## Zr₅Se₈ [Cm]
r²SCAN results
enthalpy of formation: -1.51 eV per atom

## ilmenite CdSnO3 [R-3]
the study of doping limits (r²SCAN, against HSE06's band edges) results
lowest Fermi level attainable by p-type doping, referenced to the VBM: 1.79 eV
n-type pinning energy below the CBM: -1.46 eV

## tribarium tungstate [Fm3̄m]
HSE06 results
theoretical smallest direct gap: 4.16 eV
theoretical Eg^SOC: 4.11 eV
theoretical density: 6.67 g/cm3
signed distance to the hull of all other phases (positive above): 102 meV per atom

## Cs₂AsTe₃ [P2₁/c], (010)-oriented surface
r²SCAN+rVV10 results
surface energy σ: 0.29 J/m²

## CuMg₂Ba [Cmcm], (010)-oriented surface
RPBE results
H adsorption energy (RPBE): -0.477 eV
RPBE adsorption energy of CO: -0.70 eV
RPBE adsorption energy of H relative to that of CO: 0.22 eV

## SnCdSbP [Cc]
r²SCAN+rVV10 results
volume per atom: 29.4 Å³ per atom

## Mn₁₆GeSi₁₅O₄₈ [P1]
PBE0 results
theoretical density: 3.81 g/cm3
signed distance to the hull of all other phases (positive above): 6 meV per atom

## Al₇Fe₅Er [Imm2]
r²SCAN results
modulus of rigidity (G): 87 GPa
Young's modulus (Y): 212 GPa

## Ba2Cu6As3 [C2/m]
r²SCAN results
theoretical energy band gap: 0.00 eV

## GeSiTe₃ [P1̄]
r²SCAN+D4 results
enthalpy of formation: -0.02 eV per atom

## Mn₃ZnTe₄ [P4̄3m]
r²SCAN+rVV10 results
site magnetic moment (max.): 4.37 μB
magnetization: 0.00 T
energy of the lowest non-ferromagnetic order relative to the ferromagnetic state: -87 meV per magnetic atom

## ZrCuSiAs-type ZnLaAsO
r²SCAN results
theoretical density: 6.44 g/cm3
signed distance to the hull of all other phases (positive above): -132 meV per atom
atomization energy per atom: 4.86 eV per atom

## TaNbW [Fmm2], dilute Dy solute
r²SCAN results
E_sol(Dy): 2.00 eV
solution energy of Dy at the solubility limit: 2.00 eV
V(cell with one Dy solute) − V(pristine cell): 9.0 Å3

## Al₂CeGe₂ [P3̄m1]
r²SCAN results
enthalpy of formation: -0.51 eV per atom

## SnAl₈O₁₄ [Pmc2₁]
HSE06 results
theoretical energy band gap: 2.76 eV

## ZnCu₂Ho₂ [P4/mbm]
r²SCAN results
volume per atom: 19.4 Å³ per atom